DFT results

second transition state in the aqueous cleavage of the Ge-O bond of Ge(OH)3-OGe(OH)3 (a cluster model of GeO2) by oxalic acid, 3 further explicit waters, etchant at 1 mol/L, associative path; at this point: H transfer by B3LYP-D4/C-PCM => length of the Ge–O bond to the leaving group 1.783 Å, imaginary frequency magnitude 588 1/cm
amorphous ternary oxide containing gallium and zinc in a mole ratio of 1 to 2, O atom (bonded to 1 Ga and 3 Zn; 2.82 Å from the defect) (the higher in shift of 2 such) at an O vacancy (charge 0; the missing O was bonded to 4 Zn; nearest metals Zn at 1.5 Å, Zn at 1.6 Å, Zn at 1.9 Å, Zn at 2.2 Å and Zn at 3.1 Å) by DFT (r2SCAN) (remark: not checked against measurements; a learned potential made the glass; with the core hole its sign may differ) => O 1s binding energy shift in the initial-state approximation, relative to the O mean in the pristine film 0.55 eV, O 1s binding energy shift in the initial-state approximation, relative to the same atom without the defect 0.11 eV